DFT results

compound, case, method, remark, dissociation energy at 0 K [eV]
the gas-phase dissociation MgCl(SMe)⁺ → MgCl⁺ + SMe, -, ωB97M-V//ωB97X-D3(BJ), not checked against measurements, 2.04
gas-phase dissociation SiH2(SiMe3)⁺ → SiH2⁺ + SiMe3, -, ωB97M-V//ωB97X-D3(BJ), not checked against measurements, 4.57
F⁻ formation from gas-phase WF5(NH2)⁻ by neutral loss of WF4(NH2), -, ωB97M-V//ωB97X-D3(BJ), not checked against measurements, 3.71
IrI⁻ + O dissociation channel of isolated IrOI⁻, -, ωB97M-V//ωB97X-D3(BJ), not checked against measurements; a ground state's spin is unsure, 5.51
O⁻ formation from gas-phase SiOCl⁻ by neutral loss of SiCl, -, ωB97M-V//ωB97X-D3(BJ), not checked against measurements, 7.30
IrI + CO⁺ product channel in the gas-phase dissociation of IrI(CO)⁺, -, ωB97M-V//ωB97X-D3(BJ), not checked against measurements, 7.69
gas-phase cleavage of the Cu⁺–F bond in CuF⁺ to give Cu⁺ and F, -, ωB97M-V//ωB97X-D3(BJ), not checked against measurements; the double hybrid and the other functionals disagree, 1.55
cleavage of free SbH2I⁺ into SbHI and H with the charge retained on the H fragment, -, ωB97M-V//ωB97X-D3(BJ), not checked against measurements, 7.00
gas-phase dissociation SnCl4(SMe2)⁺ (in loosely held pieces) → SnCl3(SMe2) + Cl⁺, -, ωB97M-V//ωB97X-D3(BJ), not checked against measurements, 7.73
gas-phase dissociation SnMe3Br⁺ → SnMe3⁺ + Br, -, ωB97M-V//ωB97X-D3(BJ), not checked against measurements, 0.86
gas-phase dissociation SiMeEt⁻ → SiEt + CH3⁻, -, ωB97M-V//ωB97X-D3(BJ), not checked against measurements, 3.56
the gas-phase dissociation TiCl(OMe)3⁻ → Ti(OMe)3⁻ + Cl, -, ωB97M-V//ωB97X-D3(BJ), not checked against measurements, 5.21
gas-phase dissociation GaCpCl2⁺ (rearranged) → GaCpCl⁺ + Cl, -, ωB97M-V//ωB97X-D3(BJ), not checked against measurements, 2.10
SiH3 elimination from gaseous (CH2SiH3)2⁺ yielding SiH3CH2CH2⁺, "parent molecule: 1,4-disilabutane", ωB97M-V//ωB97X-D3(BJ), not checked against measurements, 1.39
the gas-phase dissociation Hacnac⁻ → acnac + H⁻, "parent molecule: 4-methylamino-3-penten-2-one, acnac: the neutral radical of the 4-methylamino-3-penten-2-onato ligand", ωB97M-V//ωB97X-D3(BJ), not checked against measurements; more diffuse functions might bind the anion more; the ion is at best metastable; a dipole-bound anion wouldn't show in this basis, 2.87
gas-phase dissociation SiCl2(NHMe2)⁺ → SiCl2 + HNMe2⁺, -, ωB97M-V//ωB97X-D3(BJ), not checked against measurements, 1.79
gas-phase dissociation SnCl3(OiPr)⁻ → SnCl3⁻ + OiPr, -, ωB97M-V//ωB97X-D3(BJ), not checked against measurements, 1.28
gas-phase dissociation AlMe2Cl⁺ → AlMeCl + CH3⁺, -, ωB97M-V//ωB97X-D3(BJ), not checked against measurements, 3.86
the gas-phase dissociation TaCl4(OAc)⁺ → TaCl4 + OAc⁺ (rearranged), -, ωB97M-V//ωB97X-D3(BJ), not checked against measurements, 1.93
the gas-phase dissociation AlMe2(OH2)⁺ → AlMe2⁺ + H2O, -, ωB97M-V//ωB97X-D3(BJ), not checked against measurements, 1.70
Hf(SH)2⁻(g) → Hf(SH)(g) + SH⁻(g), -, ωB97M-V//ωB97X-D3(BJ), not checked against measurements, 2.95
gas-phase dissociation CH2FCF3⁻ (much stretched) → CF3CHF + H⁻, "parent molecule: 1,1,1,2-tetrafluoroethane", ωB97M-V//ωB97X-D3(BJ), not checked against measurements; the ion is at best metastable, 2.96
gas-phase dissociation SnH3(SMe)⁺ → SnH2(SMe) + H⁺, -, ωB97M-V//ωB97X-D3(BJ), not checked against measurements, 7.98
Mo(CO)(PF3)⁻(g) → Mo(CO)(g) + PF3⁻(g), -, ωB97M-V//ωB97X-D3(BJ), not checked against measurements, 3.18